Computed values

Sn₃Pt₂IrLa₃ in P6̄2m, no. 189 / r2SCAN / zz component of the La electric-field-gradient tensor in its principal axis system -5.88 ×10²¹ V/m² / (Vxx − Vyy)/Vzz at the La site 0.90 / absolute value of eQV_zz/h at the lanthanum nucleus 29.3 MHz / maximum lanthanum nuclear quadrupole resonance (NQR) frequency 5.73 MHz / zz component of the Sn electric-field-gradient tensor in its principal axis system -10.1 ×10²¹ V/m² / (Vxx − Vyy)/Vzz at the Sn site 0.61
RuNi₃Sc₂ in P6₃/mmc, no. 194 / r2SCAN / zz component of the Sc electric-field-gradient tensor in its principal axis system 0.85 ×10²¹ V/m² / (Vxx − Vyy)/Vzz at the Sc site 0.00 / absolute value of eQV_zz/h at the scandium nucleus 4.50 MHz / maximum scandium nuclear quadrupole resonance (NQR) frequency 0.964 MHz / zz component of the Ni electric-field-gradient tensor in its principal axis system -1.90 ×10²¹ V/m² / (Vxx − Vyy)/Vzz at the Ni site 0.01
ThIn₂PbTe₄ in P2/m, no. 10 / r2SCAN+rVV10 / zz component of the Pb electric-field-gradient tensor in its principal axis system 8.81 ×10²¹ V/m² / (Vxx − Vyy)/Vzz at the Pb site 0.17 / zz component of the Th electric-field-gradient tensor in its principal axis system -10.3 ×10²¹ V/m² / (Vxx − Vyy)/Vzz at the Th site 0.51 / absolute value of eQV_zz/h at the thorium nucleus 778 MHz / maximum thorium nuclear quadrupole resonance (NQR) frequency 223 MHz
La₆P₂NS₃ in C2/m, no. 12 / r2SCAN+rVV10 / zz component of the P electric-field-gradient tensor in its principal axis system 0.44 ×10²¹ V/m² / (Vxx − Vyy)/Vzz at the P site 0.13 / zz component of the N electric-field-gradient tensor in its principal axis system -0.80 ×10²¹ V/m² / (Vxx − Vyy)/Vzz at the N site 0.20 / absolute value of eQV_zz/h at the nitrogen nucleus 0.396 MHz / maximum nitrogen nuclear quadrupole resonance (NQR) frequency 0.316 MHz